Calculated properties

SrPtO3 (space group R-3) by DFT (r2SCAN) → calculated band gap 1.8 eV
YNiIn (space group P-62m, #189), (10-10) surface, thickness t = 19.1 Å by DFT (PBEsol) → calculated band gap 0.0 eV